Computed values

[DFT (PBEsol)] VPtSe4, sheet: mean in-plane Young's modulus of the sheet = 41.63 N/m, largest spin moment on one atom = 1.235 μB
[PBE+U] Fe2Se3O9 (space group P63/m): largest spin moment on one atom = 4.300 μB